First-principles data

r2SCAN, from the optical spectrum run on CaHg2Mg [Fm-3m] finished: plasma frequency of the conduction electrons = 7.18 eV
r2SCAN+rVV10 run on SeBr2 (selenium dibromide) [Fdd2] finished: total magnetic moment per atom = 0.0 Bohr magnetons per atom
PBE run on Au2ZnZr [Fm-3m] finished: atomic volume = 18 Å^3/atom
r2SCAN+rVV10, averaged at 300 K run on AsCdI2La [R3m] finished: ⟨mh*⟩ = 2.42 m_e
a calculation of effective masses (r2SCAN on HSE06's structure, without spin-orbit coupling) run on KSeTl [P4/nmm] finished: hole effective mass in the lightest direction = 0.72 m_e, highest hole effective mass in any crystal direction = 1.17 m_e, energy separation to the next band at the valence band maximum = 0.16 eV, minimum CB to CB+1 separation ΔE_min around the CBM = 0.00 eV, minimum VB1–VB2 splitting over states near the VBM = 0.00 eV, r2SCAN mean effective mass m* of the heavier carrier type = 0.83 m_e
r2SCAN run on Ga3Mg5 [C2/m] finished: spectral width of the hyperbolic region = 0.00 eV, C* value in CIELAB colour space = 0.00, CIE L* = 91, a* (+ red, − green) = 0.00, CIE 1976 colour parameter b* = 0.00, smallest principal plasma frequency ħω_p = 5.06 eV
r2SCAN+rVV10 run on Cs2Ti2O5 (cesium dititanate) [R-3m] finished: formation energy per atom = -2.9 eV atom⁻¹
r2SCAN+rVV10 run on ordered CrSeI0.5Br0.5 [Ama2] finished: electron effective mass = 0.12 m_e
r2SCAN run on BaPt2Sb2 [C2/m] finished: crystal density = 10.51 g/cc, decomposition energy (negative if stable) = -35 meV atom⁻¹, E_coh = 4.60 eV atom⁻¹, DOS at EF = 0.50 per eV per atom
r2SCAN run on HfAlB4 [P6/mmm] finished: spectral width of the hyperbolic region = 0.00 eV, C* value in CIELAB colour space = 4, CIE L* = 71, a* (+ red, − green) = 3, CIE 1976 colour parameter b* = 3, smallest principal plasma frequency ħω_p = 5.62 eV
r2SCAN+D4 run on FGeN [Pca2_1] finished: crystal density = 4.66 g/cc, decomposition energy (negative if stable) = -12 meV atom⁻¹
PET-MAD, harmonic (on a structure that the potential relaxed and DFT didn't) run on BiCu2S4Y [P3m1] finished: MLIP-predicted lowest ω_opt(Γ) (< 0 if imaginary) = 27 cm^-1, ω_max(Γ) (MLIP, no LO-TO splitting) = 338 cm^-1, MLIP-predicted frequency of the softest cell-doubling mode (negative for an unstable mode) = 17 cm^-1, frequency of the most unstable phonon mode with a machine-learned interatomic potential (negative, or 0 if all modes are stable) = 0 cm^-1, upper limit of the phonon spectrum predicted by an ML potential = 342 cm^-1, first moment of the normalised phonon DOS from a machine-learned potential = 164 cm^-1
HSE06 run on LaZn3N3 [P63/m] finished: atomic volume = 15 Å^3/atom
r2SCAN run on AlLiMg4P4 [P3m1] finished: atomic volume = 18 Å^3/atom
r2SCAN run on BaPSbZn [Imm2] finished: crystal density = 5.57 g/cc, decomposition energy (negative if stable) = 45 meV atom⁻¹, E_coh = 3.18 eV atom⁻¹, DOS at EF = 0.09 per eV per atom
r2SCAN run on TlInTeS [R3m] finished: total magnetic moment per atom = 0.0 Bohr magnetons per atom